Calculated properties

HSE06 on r²SCAN geometries run on amorphous mixed oxide of indium, gallium and zinc in the atomic proportions 2:1:3, O atom (bonded to 2 In and 1 Zn at 1.93 to 2.07 Å), defect-free, melt-quenched sample 5 (remark: such values missed their lab check; a learned potential made the glass) finished: quadrupole coupling C_Q of ¹⁷O = 5.57 MHz
RPBE run on N diffusion along the coincidence interface of Mo(001) with TiN(001), commensurate 8:9 interface supercell, rotated 45°, TiN strained -0.7%/-0.7% (remark: the same calculation in r2SCAN missed its lab check; an idealized interface) finished: segregation energy from its most stable site in bulk Mo (negative if bound) = -1.81 eV
ωB97M-V without VV10//ωB97X-D3(BJ) run on gaseous Hf(OMe)4(thf), name: tetramethoxo(tetrahydrofuran)hafnium finished: dipole moment = 2.58 D
G0W0@ωB97X-D3(BJ)//ωB97X-D3(BJ) run on gaseous iPrNH2, name: isopropylamine finished: binding energy of occupied level 7 (counted from the highest, with levels of like energy grouped) = 16.5 eV, binding energy of occupied level 8 (counted from the highest, with levels of like energy grouped) = 16.7 eV, binding energy of occupied level 9 (counted from the highest, with levels of like energy grouped) = 19.2 eV
RPBE on r²SCAN+rVV10 geometries run on single Pb atom on suspended single-layer 1T-PtS2 with one V_S in the top face (remark: the same calculation in r2SCAN+rVV10 missed its lab check; may not be converged) finished: energy relative to the free atom (at the transition state for passing through) = -0.03 eV, energy relative to an adatom on the pristine sheet (at the transition state for passing through) = 1.02 eV
rev-vdW-DF2 run on Ni(dmap)2 adsorbed on Ni/Si-terminated NiSi(111) precovered with 3.9 I per nm², 1.54 nm² cell, dmap: 1-dimethylamino-2-propoxide finished: shortest bond from adsorbate Ni to surface Si = 2.16 Å, shortest bond from adsorbate Ni to surface Ni = 2.67 Å, shortest bond from adsorbate O to surface Si = 1.66 Å, longest C-C bond length within the adsorbate = 1.54 Å, Ni-O bond length within the adsorbate = 2.19 Å, longest C-O bond length within the adsorbate = 1.47 Å
HSE06 ΔSCF run on SiO2 on Si(001), O atom (bonded to 2 Si at 1.64 to 1.66 Å with an angle of 154°; 2.2 Å from the defect's centre; 0.5 Å into the amorphous SiO2 from the interface) at a regular Si-Si bond with added F (charge -1; 0.3 Å into the amorphous SiO2 from the interface) in a stack (remark: atoms' shifts narrowly missed their lab check; one small model of the interface; the passivant doesn't stay bonded at the defect) finished: core-level O 1s binding-energy shift (relative to the same atom without the defect) = -0.50 eV
HSE06-D3(BJ)//r²SCAN+rVV10 run on sixfold-coordinated site on ScF3(100), reaction Sc* + 3 F* + 2 Si(CH3)3(OCH3)(g) → Sc vacancy + ScF(OCH3)2(g) + 2 SiF(CH3)3(g) at a top Sc atom (originally bonded to 6 F), 1.62 nm² slab cell (remark: r2SCAN+rVV10 missed its lab check on which materials etch; includes a rearrangement of the surface; the vacancy's form may be peculiar to r2SCAN+rVV10) finished: overall reaction energy per atom removed = 5.02 eV
PBEsol on r²SCAN+rVV10 geometries run on a free-standing (111) film of 6 cation layers cut from monoclinic (P21/c) Hf0.5Zr0.5O2, Hf and Zr in alternate planes, bare, doped with 1 Ge for Hf per 49 Å² cell, dopants in the second cation layer (remark: the same calculation in r2SCAN+rVV10 missed its lab check) finished: segregation energy from the film's middle (negative if favorable) = -0.396 eV per Ge
RPBE//rev-vdW-DF2 run on Al(N(CH3)2)(acac) adsorbed on Al/Cu-terminated η2-CuAl(001) (axes b < c < a), acac: acetylacetonate (remark: the same calculation in rev-vdW-DF2 missed its lab check) finished: formation energy (against Al(s), CH4(g), H2O(g), NH3(g) and H2(g)) = 6.26 eV
r²SCAN ΔSCF run on β-Ga2O3 (space group C2/m), Al on Ga's site next to Al on Ga's site, charge 0, on the Ga site with 6 O at 1.94 to 2.08 Å, atom: O with 2 Ga at 1.87 to 2.09 Å and 2 Al at 1.95 to 2.01 Å, 2.0 Å from the defect (remark: such values missed their lab check) finished: core-level O 1s binding-energy shift (relative to the same site in the perfect crystal) = 0.09 eV, core-level O 1s binding-energy shift (relative to the mean over O's sites in the perfect crystal) = 0.19 eV, initial-state part of the O 1s shift (relative to the same site in the perfect crystal) = -0.21 eV, final-state (screening) part of the O 1s shift (relative to the same site in the perfect crystal) = 0.30 eV
rev-vdW-DF2 run on solid Cr(C11H10)(CO)3 (C11H10 has SMILES C1=CC2CC1c1ccccc12), molecular crystal (Pna21, 4 f.u. per primitive cell) (remark: this method missed its lab check on differences between like compounds) finished: change in zero-point energy on sublimation = -4.3 kJ/mol
hybrid DFT (HSE06) run on periclase (MgO), point defect Au_Mg, spin state with total moment 1 μB for defect charge +2 and 2 μB for defect charge +1 (remark: the spin is unsure; such barriers missed their lab check, and real ones can be far lower) finished: classical capture barrier from the configuration-coordinate curves (electron capture at charge +2) = 1.83 eV, Marcus capture barrier (electron capture at charge +2) = 2.22 eV, classical capture barrier from the configuration-coordinate curves (hole capture at charge +1) = 0.00 eV, Marcus capture barrier (hole capture at charge +1) = 0.00 eV
DFT (r2SCAN) run on amorphous indium gallium oxide with an atomic In:Ga ratio of 2:1, In atom (bonded to 7 O; 3.64 Å from the defect) at an O vacancy with one H 2.8 Å away (charge -1; as H on metal; the missing O was bonded to 2 In and 2 Ga; the metals nearest to the vacant site are In at 1.8 Å, Ga at 1.9 Å, In at 2.2 Å, Ga at 2.5 Å and Ga at 3.6 Å) (remark: not checked against measurements; a learned potential made the glass; metals trap two of the electrons, and in HSE06 such forms are almost never as stable as charge +1; includes a lasting rearrangement of the glass; without the cell's charged background, about 0.2 eV higher per unit of positive charge; with the core hole its sign may differ) finished: initial-state In 1s binding-energy shift (relative to its element's mean in the defect-free film) = 0.40 eV, initial-state In 1s binding-energy shift (relative to the same atom without the defect) = 0.12 eV
PW6B95-D3(BJ)//ωB97X-D3(BJ) run on homogeneous gas-phase silylation step SiH2I2 + SiHCl3 → SiH2ISiCl3 + HI (remark: not checked against measurements) finished: activation enthalpy at 298 K (from separated reactants, singlet path) = 214.6 kJ/mol
a collision-limit estimate on PBE0-D3(BJ) run on the gas-phase reaction LaCp2(NiPr2) → LaCp2 + NiPr2 (remark: not checked against measurements) finished: log10 of an upper bound on the high-pressure rate constant in s⁻¹ (200 °C) = -15.7, log10 of an upper bound on the high-pressure rate constant in s⁻¹ (300 °C) = -9.2, log10 of an upper bound on the high-pressure rate constant in s⁻¹ (400 °C) = -4.7
DFT (r2SCAN) run on amorphous mixed oxide of indium, gallium and zinc in the atomic proportions 3:1:1, Ga atom (bonded to 4 O; 3.40 Å from the defect) at an O vacancy holding two H (charge 0; as two H on metals; the missing O was bonded to 2 In and 1 Ga; nearest metals In at 1.8 Å, Ga at 2.0 Å, In at 2.9 Å, Zn at 3.1 Å and In at 3.3 Å) (remark: such values missed their lab check; a learned potential made the glass; includes a lasting rearrangement of the glass) finished: quadrupole coupling C_Q of ⁷¹Ga = -17.0 MHz, field-gradient asymmetry η = 0.56
rev-vdW-DF2//r²SCAN+rVV10 run on tetragonal SrTiO3(001) in a reconstructed, hydroxylated SrO-terminated form with OH shared between two Sr and lattice OH, after adsorption of 5.0 HF nm⁻², reaction HF(g) → HF(surface, split or whole), 1.21 nm² slab cell (remark: not checked against measurements; a rebuilt layer, which a real surface needn't reach) finished: mean reaction energy (from zero up to this coverage) = -1.54 eV, mean reaction energy (from 3.3 per nm² up to this coverage) = -1.44 eV
r²SCAN on HSE06 geometries run on zinc-blende Si0.5Ge0.5, point defect Ag_Si, an ordered alloy, charge 0, spin 1/2, about Cs symmetry, nucleus: Si with 4 Ge at 2.36 to 2.40 Å, 4.78 Å from the atom with the most spin (remark: not the lowest state that a search found; not HSE06's ground state; may be spin-contaminated; sensitive to the k-mesh; rough, as it's sensitive to the k-mesh; the isotropic part lacks core polarization) finished: isotropic ²⁹Si hyperfine coupling a = 16.3 MHz, axial ²⁹Si hyperfine coupling b (A∥ = a + 2b) = 3.12 MHz
transition-state theory on HSE06-D3(BJ)//r²SCAN+rVV10 run on otherwise hydrogen-terminated Ge(001) 2x1 surface, reaction SnH3* + H* → SnH2* + H2(g) (elimination from an adsorbed fragment; the group's H leaves with the other site's H) at the two atoms of one dimer (Ge-SnH3 and Ge-H), in-plane supercell area 2.56 nm² (remark: not checked against measurements) finished: log10 of the rate constant of crossing the barrier in s⁻¹ (300 °C) = -0.5, log10 of the rate constant of crossing the barrier in s⁻¹ (400 °C) = 1.7, log10 of the rate constant of crossing the barrier in s⁻¹ (500 °C) = 3.2
optB88-vdW//rev-vdW-DF2 run on SiH3SiHSiH3 adsorbed on Ni-terminated δ-Ni2Si(100) (axes b < a < c) precovered with 2.9 CH2CHCH2 per nm², slab cell with a surface area of 1.05 nm² (remark: the same calculation in rev-vdW-DF2 missed its lab check on clean surfaces; the layer rearranges into a higher form than its reference, and a lower one may exist; an adsorbate has partly split; an adsorbed state may be short-lived) finished: formation energy (against SiH4(g) and H2(g)) = -1.54 eV
HSE06-D3(BJ) on r²SCAN+rVV10 geometries run on a bilayer of MoSSe (S-Mo-Se from the bottom) on MoSSe (Se-Mo-S from the bottom) in AbA AbA stacking, under a vertical pressure of 4 GPa, sites lettered from the bottom, anions in capitals (remark: not checked against measurements; sensitive to the layer spacing, which this method didn't relax) finished: energy (enthalpy) relative to AbA BcB stacking = 269.82 meV per unit cell
r²SCAN on HSE06 geometries run on wurtzite AlN (space group P63mc), Pt on Al's site, charge +1, spin 1, about C3v symmetry, nucleus: Pt with 4 N at 2.03 to 2.05 Å, part of the defect and with the most spin (remark: transition-metal guests' couplings missed their lab check; the orbital term is left out, and may be large; in a test radical the isotropic part was over 25% off the all-electron value) finished: axial ¹⁹⁵Pt hyperfine coupling b (A∥ = a + 2b) = -214 MHz
r²SCAN+rVV10 run on tetragonal P4mm PbTiO3(001) ferroelectric capacitor with Fe(001) electrodes under short-circuit boundary conditions, abrupt interfaces, bcc Fe metal strained to match a single-domain, PbO-terminated film of 17 cation planes (remark: this method missed its lab check; carriers spilled into the film in r2SCAN+rVV10, so barriers and fields reflect a pinned band edge, not the interface; electrons in the film probably pin an interface's barrier; includes any change in the interface's bonding) finished: change in the electron barrier on polarization switching (pointing away from the electrode minus toward it) = 0.63 eV